Calculations on zinc-blende HgTe (uniaxial [111] strain of +3%) with rSCAN yield a strain energy of 5.086 meV per atom and a tension-positive uniaxial stress of 1.577 GPa.

With GFN1-xTB (tight binding), we obtain for SiSn (Pmma) (+2.4% biaxial strain in the (001) plane) a strain energy of 7.492 meV per atom and an average in-plane normal stress (+ tensile, − compressive) of 1.741 GPa.

Calculations on tetragonal AlP (P4₂/mnm) (+3% (100) biaxial strain) with r2SCAN+D3(BJ)-ATM yield a strain energy of 16.56 meV per atom and an average in-plane normal stress (+ tensile, − compressive) of 4.388 GPa.

Calculations on rhombohedral MgTe (R3m) (-0.5% (0001) biaxial strain) with PBEsol yield a strain energy of 0.313 meV per atom and an average in-plane normal stress (+ tensile, − compressive) of -0.301 GPa.